formula & symmetry & functional & remark & result \\
\hline
TaY2Te5 & No. 2 & r²SCAN+rVV10 & - & maximum local magnetic moment 0.48 Bohr magnetons; magnetisation μ_0M 0.00 T; magnitude of the spin polarization at the Fermi level 0.00 % \\
PdLi3Te2 & No. 71 & DFT-r2SCAN & - & maximum local magnetic moment 0.25 Bohr magnetons; magnetisation μ_0M 0.00 T; magnitude of the spin polarization at the Fermi level 0.00 %; energetic preference for ferromagnetism over the lowest-lying alternative ordering -5 meV per magnetic atom \\
Be3Pd2Co & No. 164 & DFT-r2SCAN & - & maximum local magnetic moment 1.04 Bohr magnetons; magnetisation μ_0M 0.00 T; magnitude of the spin polarization at the Fermi level 0.00 %; energetic preference for ferromagnetism over the lowest-lying alternative ordering -35 meV per magnetic atom \\
Os2Hg2O7 pyrochlore & - & DFT-r2SCAN & - & maximum local magnetic moment 1.00 Bohr magnetons; magnetisation μ_0M 0.00 T; energetic preference for ferromagnetism over the lowest-lying alternative ordering -150 meV per magnetic atom \\
manganese(I) fluoride (MnF) & No. 115 & r²SCAN+U+rVV10 & - & maximum local magnetic moment 4.13 Bohr magnetons; magnetisation μ_0M 0.00 T; magnitude of the spin polarization at the Fermi level 0.00 %; energetic preference for ferromagnetism over the lowest-lying alternative ordering -46 meV per magnetic atom \\
BaNi2Cl6 & P21/c & r²SCAN+U & - & maximum local magnetic moment 1.68 Bohr magnetons; magnetisation μ_0M 0.00 T; energetic preference for ferromagnetism over the lowest-lying alternative ordering -1 meV per magnetic atom \\
V3ZnO6 & No. 7 & r²SCAN+U & - & maximum local magnetic moment 1.48 Bohr magnetons; magnetisation μ_0M 0.57 T; energetic preference for ferromagnetism over the lowest-lying alternative ordering 3 meV per magnetic atom \\
K2CoO3 & P21/m & DFT-r2SCAN & - & maximum local magnetic moment 2.76 Bohr magnetons; magnetisation μ_0M 0.00 T; energetic preference for ferromagnetism over the lowest-lying alternative ordering -320 meV per magnetic atom \\
Ni2NbTi & No. 160 & DFT-r2SCAN & - & maximum local magnetic moment 0.71 Bohr magnetons; magnitude of the spin polarization at the Fermi level 5 % \\
CoV2Hf & No. 156 & DFT-r2SCAN & - & maximum local magnetic moment 1.37 Bohr magnetons; magnetisation μ_0M 0.00 T; magnitude of the spin polarization at the Fermi level 0.00 %; energetic preference for ferromagnetism over the lowest-lying alternative ordering -6 meV per magnetic atom \\
Fe2ZnS4 & No. 121 & DFT-r2SCAN & - & maximum local magnetic moment 3.42 Bohr magnetons; magnetisation μ_0M 0.00 T; energetic preference for ferromagnetism over the lowest-lying alternative ordering -498.9 meV per magnetic atom \\
NbGaCoS4 & No. 115 & r²SCAN+rVV10 & the magnetic order is undecided & maximum local magnetic moment 0.70 Bohr magnetons; magnetisation μ_0M 0.04 T; magnitude of the spin polarization at the Fermi level 65 %; energetic preference for ferromagnetism over the lowest-lying alternative ordering 0.0 meV per magnetic atom \\